First-principles data

Crystal, Space group, Case, Theory, Calculated band gap [eV]
HfReSi, P-62m, -, TPSS, 0.0
TiNb4AlC2, P-6m2, -, PBEsol+DMFT, 0.0
PtNiB2, Pmn21, -, vdW-DF2, 0.0
CaHgCl2, R-3m, +2.25% shear strain between [0001] and [11-20], LC-ωPBE, 7.6
ScInS3, R3c, on the lattice of ScBiS3, hybrid DFT (HSE06), 2.2
MgScCo2Ni2, Imm2, -, DFT-LDA, 0.0
D019 Fe3Sn, -, -2.4% biaxial strain in the (0001) plane, PBEsol+DMFT, 0.0
NaMgAs, R-3m, -, r2SCANh, 2.1